DFT results

Task: estimate the GGA-PBEsol result for the band of the O-H stretch of OH bonded to Mo and Zn (one mode per cell) at the reacting site after the step O-H* + MoO2Cl2 → O-MoO2Cl* + HCl on hydroxyl-covered wurtzite-type ZnO(0001) with 5.6 bridged OH groups per nm² (1.1 nm² cell) (remark: not checked against measurements; the slab has an unscreened polarization field; the product may have lower forms; rough, from few k-points).
Answer: IR intensity per cell summed over both in-plane directions 83 km/mol

Q: What does DD-PBE0 on HSE06 geometries give for a P dopant on an O site in B1 magnesium oxide (charge 0, spin 1/2, about D3d symmetry, nucleus: P with 6 Mg at 2.31 Å, part of the defect and with the most spin) (remark: the isotropic part lacks core polarization)?
A: The A_iso(³¹P) is -4.62 MHz and the ³¹P anisotropic hyperfine coupling constant b (A∥ = a + 2b) is 259 MHz.

Q: What does scalar-relativistic CCSD(T) give for an isolated pair of neutral Be and Tl atoms (lowest electronic state found, classical scattering by the repulsive part of the potential, by centre-of-mass energy) (remark: not checked against measurements)?
A: The cross section for momentum transfer at an energy of 100 eV is 2.70 Å², the cross section for momentum transfer at an energy of 300 eV is 1.51 Å² and the cross section for momentum transfer at an energy of 1000 eV is 0.687 Å².

Q: What does r²SCAN give for a N interstitial in α-alumina (charge -1, C1 symmetry, atom: the defect's N, with 1 O and 3 Al as neighbours)?
A: The highest single-atom vibrational wavenumber with all other atoms frozen is 788 cm⁻¹, the ν̃_E (intermediate-stiffness axis, all other atoms fixed) is 753 cm⁻¹ and the ν̃_E (softest axis, all other atoms fixed) is 565 cm⁻¹.

Task: estimate the r²SCAN result for the bcc Mo(110) / 4 atomic planes of rock-salt TiN(001) / bcc Mo(110) junction (listed from the bottom up, matched at 7:5:7 surface cells, strained by up to 2.6%, each crystal's close-packed rows turned from the last one's by 9° then 9°) (remark: an idealized interface).
Answer: lower Mo/TiN interfacial interlayer spacing 2.13 Å, min. Mo-N interatomic distance, Mo/TiN (bottom interface) 2.12 Å and min. Mo-Ti interatomic distance, Mo/TiN (bottom interface) 2.55 Å

Q: What does scalar-relativistic MP2 give for an isolated Ru⁰–Sb⁰ atom pair (lowest electronic state found, relative to the separate atoms) (remark: not checked against measurements)?
A: The interaction energy at a separation of 1 Å is 252.7 eV, the interaction energy at a separation of 1.1 Å is 164.9 eV, the interaction energy at a separation of 1.2 Å is 107.5 eV, the interaction energy at a separation of 1.3 Å is 69.07 eV, the interaction energy at a separation of 1.4 Å is 43.11 eV and the interaction energy at a separation of 1.5 Å is 26.94 eV.

Q: What does CCSD(T)//ωB97X-D3(BJ) give for the gas-phase dissociative electron attachment e⁻ + Ru(CO)2 → Ru(CO)⁻ + CO (remark: not checked against measurements; spin-contaminated)?
A: The thermodynamic energy threshold E_thr at 0 K is 0.57 eV.

Q: What does rev-vdW-DF2 give for a single silicon solute atom on a substitutional site 1.4 Å below the (100) surface of molybdenum (remark: this method missed its lab check on pure metals)?
A: The reaction energy ΔE for host + Si(s) → Si-substituted host + Mo(s) is -0.19 eV and the E_segr from a like site at 4.6 Å depth to this site (negative if exothermic) is -0.12 eV.

Q: What does r2SCAN+rVV10 give for the reaction Si-O + NH3 → Si-NH2 + H-O of one molecule with one Si-O bond in Si₃₂P₄O₇₄ model of phosphosilicate glass with one phosphorus atom per eight silicon atoms (at one 1.61 Å bond picked as typical, with the attacked Si bonded to 4 O, and the leaving O to 2 Si at an angle of 156° to the bond, with the molecule beside it, before it reacts) (remark: the glass is a bond-switching model)?
A: The r(Si_attacked–O_leaving) is 1.61 Å, the Si(attacked)–N(molecule) distance is 3.80 Å, the distance between the N of the molecule and the transferred H is 1.02 Å and the interatomic distance between the departing O and the migrating H is 3.54 Å.

Task: estimate the LAK on r2SCAN geometries result for an O atom (neighbours Zn at 1.90 Å (which has 3 O), Zn at 2.00 Å (4 O), Zn at 2.03 Å (5 O), Zn at 2.06 Å (4 O); 2.94 Å from the defect) at an O vacancy (charge +1; the missing O was bonded to 4 Zn; nearest metals Zn at 1.8 Å, Zn at 1.9 Å, Zn at 2.0 Å, Zn at 2.3 Å and Ga at 3.5 Å) in amorphous In-Ga-Zn oxide (In:Ga:Zn = 1:1:4) (remark: not checked against measurements; a learned potential made the glass; this form is never the stable one in HSE06).
Answer: isotropic ¹⁷O hyperfine constant a_iso -15.0 MHz, smallest-magnitude principal value of the ¹⁷O hyperfine tensor -4.7 MHz, intermediate-magnitude principal component of the oxygen-17 hyperfine interaction -4.9 MHz and principal value of A(¹⁷O) with the largest magnitude -35.3 MHz

Task: estimate the r2SCAN+rVV10 on r2SCAN geometries result for Ga_i in amorphous Si₄O₅N₂ (mean over cells' lowest sites) (remark: not checked against measurements; a learned potential made the glass; charge or spin leaves the guest in some cells).
Answer: trap level Et − Ev (2+/+) 0.28 eV

Task: estimate the HSE result for a W interstitial in zincblende gallium arsenide [F4̄3m] (neutral) (remark: from a small supercell, whose images affect the defect strongly).
Answer: diagonal element of the isotropic on-site force-constant matrix of W 12.0 eV/Å²

Q: What does binary-encounter-Bethe (BEB) theory on Hartree-Fock orbitals with an ωB97M-V threshold give for gaseous NMe2 (name: dimethylaminyl radical) (remark: its ionization threshold is unsure)?
A: The maximum total ionisation cross section by electron impact is 7.44 Å².

Task: estimate the detailed balance with unit sticking on r2SCAN+rVV10//rev-vdW-DF2 result for SiH₃CH₃ adsorbed on the Cu(111) surface (remark: the same calculation in rev-vdW-DF2 missed its lab check on binding energies).
Answer: log10(k_des/s⁻¹) at 200 °C 7.9, log10(k_des/s⁻¹) at 300 °C 9.2 and log10(k_des/s⁻¹) at 400 °C 10.1

Task: estimate the harmonic transition-state theory on r2SCAN+rVV10//rev-vdW-DF2 result for the reaction Hf(N(CH3)2)(Cp)* → Hf(Cp)* + N(CH3)2* on Si-terminated HfSi(210) (axes b < c < a) (remark: the same calculation in rev-vdW-DF2 missed its lab check on barriers).
Answer: log10 of the forward rate coefficient in s⁻¹ at 200 °C -4.7, log10 of the forward rate coefficient in s⁻¹ at 300 °C -1.5, log10 of the forward rate coefficient in s⁻¹ at 400 °C 0.7 and log10(k_rev/s⁻¹) at 300 °C, per site at unit coverages 7.4

Q: What does GGA-PBEsol give for the polar o-phase of Hf₀.₅Zr₀.₅O₂ (Pca2_1) with Ge substituting 6.25% of the cations and 1.56% of the O sites left vacant without charge compensation (stress-free, one quasi-random Hf15Zr15Ge2O63 cell, uniform polarization reversal through the tetragonal structure) (remark: the same calculation in r2SCAN+rVV10 missed its lab check; the tetragonal structure is distorted; real films switch at far lower fields)?
A: The homogeneous-switching coercive field from the path's steepest slope, forward is 11.8 MV/cm and the intrinsic switching field from the maximum slope of the energy path, backward is 7.3 MV/cm.